DFT results

compound; space group; case; functional; remark; result
Cu3Rh2; R-3m; -; DFT-PBEsol; -; "Drude ħω_p (c-axis component) 4.702 eV; directionally averaged resistivity–mean free path product 8.500 10⁻¹⁶ Ω m²; basal-plane ρλ 9.733 10⁻¹⁶ Ω m²; (ρλ)_c 6.782 10⁻¹⁶ Ω m²; ν (Hill average) 0.325; longitudinal wave velocity of the polycrystalline aggregate 5.272 km/s"
W3HfTa; I4mm; constrained to the TaNbW3 lattice; DFT-PBEsol; doubtful; Drude ħω_p (c-axis component) 5.835 eV
ZnNi2V; P4/mmm; constrained to the VRu2Zn lattice; DFT-PBEsol; -; "Drude ħω_p (c-axis component) 4.411 eV; directionally averaged resistivity–mean free path product 8.258 10⁻¹⁶ Ω m²; basal-plane ρλ 8.009 10⁻¹⁶ Ω m²; (ρλ)_c 8.806 10⁻¹⁶ Ω m²"
BaPd2Zn; R-3m; -; DFT (r2SCAN); doubtful; Drude ħω_p (c-axis component) 3.265 eV
TaV4; R-3m; -; DFT (r2SCAN); doubtful; Drude ħω_p (c-axis component) 6.070 eV
PtTi4; R-3m; -; DFT (r2SCAN); doubtful; Drude ħω_p (c-axis component) 3.098 eV
Ag2LaSrSb2; P-3m1; -; DFT (r2SCAN); doubtful; "Drude ħω_p (c-axis component) 1.350 eV; (ρλ)_c 95.60 10⁻¹⁶ Ω m²"
Cu5W; P-62m; -; DFT (r2SCAN); doubtful; Drude ħω_p (c-axis component) 3.154 eV
HfZrGe2Sb2; P4mm; -; DFT (r2SCAN); doubtful; "Drude ħω_p (c-axis component) 2.405 eV; (ρλ)_c 60.37 10⁻¹⁶ Ω m²"
AuCaSi3; I4mm; -; DFT (r2SCAN); doubtful; "Drude ħω_p (c-axis component) 2.967 eV; (ρλ)_c 41.33 10⁻¹⁶ Ω m²"
CuZnBa; P-6m2; constrained to the BaAuCu lattice; DFT (r2SCAN); doubtful; Drude ħω_p (c-axis component) 4.248 eV
TaScB4; P6/mmm; constrained to the ScVB4 lattice; DFT (r2SCAN); doubtful; Drude ħω_p (c-axis component) 3.815 eV
Ti2GeO; R-3m; -; DFT (r2SCAN); doubtful; Drude ħω_p (c-axis component) 2.868 eV
SnY2La; P4mm; -; DFT-PBEsol; -; "Drude ħω_p (c-axis component) 3.671 eV; directionally averaged resistivity–mean free path product 16.18 10⁻¹⁶ Ω m²; basal-plane ρλ 18.72 10⁻¹⁶ Ω m²; (ρλ)_c 12.72 10⁻¹⁶ Ω m²; ν (Hill average) 0.291; longitudinal wave velocity of the polycrystalline aggregate 3.679 km/s"
CuCdLa2Si2; P-6m2; -; DFT (r2SCAN); doubtful: two programs disagree under PBEsol; Drude ħω_p (c-axis component) 1.548 eV
CuPd2Ta; I4/mmm; -; DFT (r2SCAN); doubtful; Drude ħω_p (c-axis component) 2.407 eV
Al3CuNiPt; P4mm; -; r2SCAN+rVV10; doubtful; Drude ħω_p (c-axis component) 5.099 eV
In3N2As; I-4m2; -; DFT-PBEsol; doubtful; Drude ħω_p (c-axis component) 1.210 eV
RhB; P-6m2; -; DFT-PBEsol; doubtful; Drude ħω_p (c-axis component) 2.703 eV
BaCuSiGe2; I4mm; -; DFT-PBEsol; doubtful; "Drude ħω_p (c-axis component) 2.345 eV; (ρλ)_c 66.43 10⁻¹⁶ Ω m²"
CuAgLa2Si2; P-6m2; -; DFT-PBEsol; doubtful: two programs disagree under PBEsol; "Drude ħω_p (c-axis component) 0.883 eV; (ρλ)_c 158.3 10⁻¹⁶ Ω m²"
ZnNbHf2; P4/mmm; -; DFT-PBEsol; doubtful; Drude ħω_p (c-axis component) 4.023 eV
In3MgBa; I4mm; -; DFT-PBEsol; doubtful; Drude ħω_p (c-axis component) 2.941 eV
ZrSc2N3; P-3m1; -; DFT-PBEsol; doubtful: two programs disagree under PBEsol; Drude ħω_p (c-axis component) 3.790 eV